Computed values

Compound & System & Functional & Remark & Molecular adsorption energy (negative if bound) [eV] \\
\hline
clean ruthenium (0001) surface & bis(cyclopentadienyl)dimethylhafnium adsorbed on a full inhibitor layer of 3-hexyne (bound by hexyne → C6H9* + ½ H2; 3.2 per nm²), less one molecule per cell,, 1.57 nm² of surface per supercell & optB88-vdW//r2SCAN+rVV10 & not checked against measurements & -0.73 \\